Calculated properties

Compound & Symmetry & Case & Functional & Remark & Result \\
\hline
BaPt$_{3}$Ga$_{2}$ & P6/mmm, No. 191 & - & HSEsol & doubtful & density of states within about 0.2 eV of the Fermi level 0.301 states/eV per atom \\
Ta$_{2}$MoSi$_{6}$ & C222, No. 21 & - & PBEsol & - & density of states within about 0.2 eV of the Fermi level 0.321 states/eV per atom; shear modulus (Hill average) 152.5 GPa; Young's modulus (Hill average) 366.2 GPa; Poisson's ratio (Hill average) 0.200; longitudinal speed of sound in a polycrystal 7.016 km/s; transverse speed of sound in a polycrystal 4.294 km/s \\
ZrTiGeSi$_{3}$ & C2, No. 5 & - & r²SCAN-L & - & density of states within about 0.2 eV of the Fermi level 0.350 states/eV per atom \\
Bi$_{2}$PS & R$\bar{3}$m, No. 166 & - & HSE06 & - & density of states within about 0.2 eV of the Fermi level 0.360 states/eV per atom; mean Fermi velocity 9.589 10⁵ m/s \\
CdPt5P & P4/mmm & - & optB86b-vdW & - & density of states within about 0.2 eV of the Fermi level 0.449 states/eV per atom \\
ZrNi6Al & P4/mmm & +1.5% biaxial strain in the (110) plane & PBEsol & - & density of states within about 0.2 eV of the Fermi level 0.769 states/eV per atom; energy relative to the unstrained cell 5.779 meV/atom; mean in-plane stress, positive in tension 5.066 GPa \\
Pd$_{3}$Zn & P$\bar{6}$m2, No. 187 & - & optB86b-vdW & - & density of states within about 0.2 eV of the Fermi level 0.957 states/eV per atom; mean Fermi velocity 3.511 10⁵ m/s \\
Ta$_{2}$Pd & P4/nmm, No. 129 & - & rVV10 & - & density of states within about 0.2 eV of the Fermi level 0.824 states/eV per atom \\
B31 NiSi & - & biaxial ε$_{∥}$ = +1.5%, (001) plane & optB86b-vdW & - & density of states within about 0.2 eV of the Fermi level 0.261 states/eV per atom; energy relative to the unstrained cell 4.492 meV/atom; mean in-plane stress, positive in tension 4.005 GPa \\
NbAuB & P$\bar{6}$2m, No. 189 & - & HISS & - & density of states within about 0.2 eV of the Fermi level 0.569 states/eV per atom \\
CSi3 & R3m & - & PBEsol & - & density of states within about 0.2 eV of the Fermi level 0.220 states/eV per atom; mean Fermi velocity 7.644 10⁵ m/s \\
Cd2HfZn3 & P4/mmm & - & r2SCAN & - & density of states within about 0.2 eV of the Fermi level 0.285 states/eV per atom \\